DFT results

compound & space group & functional & remark & energy of mixing from Cs2AgBiBr6 and Cs2AgBiI6 in the Fm-3m structure [meV/atom] \\
\hline
Cs$_{2}$AgBiI$_{2}$Br$_{4}$ & I4/mmm, tetragonal & r2SCAN & doubtful: the cell and its end members may not have kept one structure & 7.371 \\